Within GFN1-xTB (tight binding), the indium gallium aluminum arsenide InGaAl4As6 (C222) is found to have a shear modulus (Hill average) of 23.00 GPa, a Young's modulus (Hill average) of 61.57 GPa, a highest zone-centre vibration of the computed cell of 359.6 cm⁻¹, an energy of mixing from GaAl2As3 and InAl2As3 in the I-4m2 structure of -28.60 meV/atom, a Poisson's ratio (Hill average) of 0.339 and a Vickers hardness (empirical estimate) of 3.472 GPa.

the scandium aluminum selenide ScAlSe3 (P3m1) was studied in MACE-MPA-0+D3(BJ) (machine-learned potential), where its shear modulus (Hill average) equals 23.00 GPa, its Young's modulus (Hill average) equals 58.10 GPa, its elastic constant C11 equals 93.39 GPa, its elastic constant C12 equals 29.53 GPa, its elastic constant C13 equals 17.95 GPa and its elastic constant C33 equals 61.27 GPa.

CoPdNi (I4mm) was studied in PET-OMat-S (machine-learned potential), where its shear modulus (Hill average) equals 81.57 GPa, its Young's modulus (Hill average) equals 212.4 GPa, its elastic constant C11 equals 316.5 GPa, its elastic constant C12 equals 85.11 GPa, its elastic constant C13 equals 142.5 GPa and its elastic constant C33 equals 234.9 GPa.

the Lu-Zr-Au compound LuZrAu4 (C2/m) was studied in PET-MAD-S 1.6 (machine-learned potential), where its shear modulus (Hill average) equals 42.69 GPa and its Young's modulus (Hill average) equals 114.4 GPa.

Within PET-MAD-S 1.6 (machine-learned potential), Pd3PtGe2Si2 (Pm) is found to have a shear modulus (Hill average) of 57.53 GPa, a Young's modulus (Hill average) of 151.7 GPa, a highest zone-centre vibration of the computed cell of 362.1 cm⁻¹ and an energy of mixing from Pd2GeSi and Pt2GeSi in the Pmn21 structure of -14.19 meV/atom.

Ga6P5N (Cm) was studied in MACE-MPA-0 (machine-learned potential), where its shear modulus (Hill average) equals 28.26 GPa, its Young's modulus (Hill average) equals 72.49 GPa, its highest zone-centre vibration of the computed cell equals 463.2 cm⁻¹ and its energy of mixing from GaP and GaN in the R-3m structure equals 20.71 meV/atom.

Within PET-OMAD-S (machine-learned potential), La2MgIn9 (P-3m1) is found to have a shear modulus (Hill average) of 8.07 GPa, a Young's modulus (Hill average) of 22.86 GPa, a highest zone-centre vibration of the computed cell of 176.1 cm⁻¹, an energy of mixing from LaIn3 and MgIn3 in the Pm-3m structure of 5.047 meV/atom, a Poisson's ratio (Hill average) of 0.416 and a longitudinal speed of sound in a polycrystal of 2.773 km/s.

Within SevenNet-l3i5 (machine-learned potential), HfTiGeSi3 (C2) is found to have a shear modulus (Hill average) of 68.87 GPa and a Young's modulus (Hill average) of 174.6 GPa.

PtNiGe (Pmmn) was studied in MACE-MPA-0 (machine-learned potential), where its shear modulus (Hill average) equals 49.96 GPa, its Young's modulus (Hill average) equals 136.9 GPa, its Poisson's ratio (Hill average) equals 0.371, its longitudinal speed of sound in a polycrystal equals 4.371 km/s, its transverse speed of sound in a polycrystal equals 1.982 km/s and its elastic Debye temperature equals 274.7 K.

ordered Mg0.5Cd0.5Te (I-42d) was studied in GGA-PBEsol, where its shear modulus (Hill average) equals 12.67 GPa, its Young's modulus (Hill average) equals 34.25 GPa, its elastic constant C11 equals 48.51 GPa, its elastic constant C12 equals 33.24 GPa, its elastic constant C13 equals 33.43 GPa and its elastic constant C33 equals 49.25 GPa.

Within PET-OMat-S (machine-learned potential), the Fe-Cu-Al compound FeCu4Al5 (C2/m) is found to have a shear modulus (Hill average) of 60.48 GPa and a Young's modulus (Hill average) of 153.9 GPa.

Within PET-OMAD-S (machine-learned potential), the calcium lanthanum copper germanide CaLaCu4Ge4 (C2/m) is found to have a shear modulus (Hill average) of 41.58 GPa and a Young's modulus (Hill average) of 107.7 GPa.

Within MACE-MPA-0 (machine-learned potential), the Ru-Rh-Al compound RuRh2Al3 (P-3m1) is found to have a shear modulus (Hill average) of 128.8 GPa, a Young's modulus (Hill average) of 320.7 GPa, a highest zone-centre vibration of the computed cell of 313.9 cm⁻¹, an energy of mixing from RuAl and RhAl in the Pm-3m structure of -30.56 meV/atom, a Poisson's ratio (Hill average) of 0.245 and a longitudinal speed of sound in a polycrystal of 6.926 km/s.

Within PET-OMAD-S (machine-learned potential), ZnSiAsBi (R3m) is found to have a shear modulus (Hill average) of 22.89 GPa, a Young's modulus (Hill average) of 59.47 GPa, an elastic constant C11 of 99.91 GPa, an elastic constant C12 of 41.42 GPa, an elastic constant C13 of 21.78 GPa and an elastic constant C33 of 81.04 GPa.

Within MACE-MPA-0 (machine-learned potential), Y3SbP2 (Immm) is found to have a shear modulus (Hill average) of 50.52 GPa, a Young's modulus (Hill average) of 124.5 GPa, a highest zone-centre vibration of the computed cell of 263.5 cm⁻¹, an energy of mixing from YSb and YP in the Fm-3m structure of 55.14 meV/atom, a Poisson's ratio (Hill average) of 0.233 and a longitudinal speed of sound in a polycrystal of 5.403 km/s.

Within PET-OMAD-S (machine-learned potential), Y2InGa3N6 (P31m) is found to have a shear modulus (Hill average) of 42.42 GPa, a Young's modulus (Hill average) of 115.4 GPa, a highest zone-centre vibration of the computed cell of 645.5 cm⁻¹, an energy of mixing from InGaN2 and YGaN2 in the P3m1 structure of 2.560 meV/atom, a Poisson's ratio (Hill average) of 0.360 and a longitudinal speed of sound in a polycrystal of 5.827 km/s.

Within MACE-MPA-0 (machine-learned potential), Na4MgZnSi2O8 (P1) is found to have a shear modulus (Hill average) of 35.30 GPa, a Young's modulus (Hill average) of 91.00 GPa, a highest zone-centre vibration of the computed cell of 894.2 cm⁻¹, an energy of mixing from Na2MgSiO4 and Na2ZnSiO4 in the Pc structure of 0.569 meV/atom, a Poisson's ratio (Hill average) of 0.289 and a longitudinal speed of sound in a polycrystal of 6.421 km/s.

CaZn2AsSb (P3m1) was studied in MACE-MPA-0 (machine-learned potential), where its shear modulus (Hill average) equals 20.93 GPa, its Young's modulus (Hill average) equals 54.89 GPa, its elastic constant C11 equals 85.33 GPa, its elastic constant C12 equals 32.76 GPa, its elastic constant C13 equals 30.13 GPa and its elastic constant C33 equals 79.92 GPa.

the hafnium tungsten molybdenum nitride Hf3W3Mo2N8 (Pm) was studied in PET-OMat-S (machine-learned potential), where its shear modulus (Hill average) equals 191.3 GPa, its Young's modulus (Hill average) equals 478.1 GPa, its highest zone-centre vibration of the computed cell equals 614.4 cm⁻¹, its energy of mixing from W3MoN4 and Hf3MoN4 in the Pmn21 structure equals -84.79 meV/atom, its Poisson's ratio (Hill average) equals 0.250 and its longitudinal speed of sound in a polycrystal equals 6.552 km/s.

the scandium gallium nitride Sc2GaN3 (Immm) was studied in r²SCAN+D3(BJ), where its shear modulus (Hill average) equals 138.5 GPa, its Young's modulus (Hill average) equals 343.7 GPa, its Poisson's ratio (Hill average) equals 0.241, its longitudinal speed of sound in a polycrystal equals 8.804 km/s, its transverse speed of sound in a polycrystal equals 5.142 km/s and its elastic Debye temperature equals 771.5 K.

Within EAM (force field), PdNiAuAg (Cm) is found to have a shear modulus (Hill average) of 39.89 GPa, a Young's modulus (Hill average) of 110.3 GPa and a Poisson's ratio (Hill average) of 0.382.

ordered Sn0.25Ge0.25Si0.5O2 (P1) was studied in rigid-ion Morse (force field), where its shear modulus (Hill average) equals 18.72 GPa, its Young's modulus (Hill average) equals 17.26 GPa, its highest zone-centre vibration of the computed cell equals 1062 cm⁻¹, its Poisson's ratio (Hill average) equals -0.539, its longitudinal speed of sound in a polycrystal equals 2.976 km/s and its transverse speed of sound in a polycrystal equals 2.445 km/s.

the Sr-Ag-Au compound SrAg4Au (P-6m2) was studied in PET-OMAD-S (machine-learned potential), where its shear modulus (Hill average) equals 30.43 GPa, its Young's modulus (Hill average) equals 80.95 GPa, its highest zone-centre vibration of the computed cell equals 199.7 cm⁻¹, its energy of mixing from SrAg5 and SrAu5 in the P6/mmm structure equals -26.09 meV/atom, its Poisson's ratio (Hill average) equals 0.330 and its longitudinal speed of sound in a polycrystal equals 3.542 km/s.

Within GGA-PBEsol, the yttrium scandium nitride YScN2 (C2/m) is found to have a shear modulus (Hill average) of 137.4 GPa and a Young's modulus (Hill average) of 330.1 GPa.